Simulation summary

GaN, sulfur–vacancy complex (S_{N}–V_{N}), in its lowest form at each charge / DFT (r2SCAN) (remark: not checked against measurements) / lowest principal value of the force dipole tensor at defect charge q = 0 (positive when it dilates the crystal): 4.0 eV / middle principal value of the elastic dipole tensor Pij at q = 0 (positive = expands the crystal): 10.5 eV / largest eigenvalue of the defect force-dipole tensor at charge 0 (positive when the defect expands the lattice): 26.0 eV
HfZrO4 (Pc, monoclinic), lanthanum–tungsten complex (La_{Zr}–W_{Hf}), an ordered alloy, in its lowest form at each charge / DFT (r2SCAN) (remark: the supercell may bias an open shell's anisotropy; not checked against measurements) / lowest principal value of the force dipole tensor at defect charge q = 0 (positive when it dilates the crystal): 9.5 eV / middle principal value of the elastic dipole tensor Pij at q = 0 (positive = expands the crystal): 11.8 eV / largest eigenvalue of the defect force-dipole tensor at charge 0 (positive when the defect expands the lattice): 17.6 eV